| Crystal | System | Functional | Remark | Shortest bond length Cl-Zr (to the surface) [Å] | Longest bond length Cl-Zr (to the surface) [Å] | Height above the adsorbate-free surface's top heavy atom [Å] |
|---|---|---|---|---|---|---|
| bare monoclinic ZrO2(-111) | Cl atom (bonded to 2 Zr of the surface) of reacted SiH2Cl2 (split into ClH2Si (on O and Zr) and Cl (on Zr)), coverage 0.75 per nm² | r2SCAN+rVV10 | other products may be lower | 2.62 | 3.13 | 0.9 |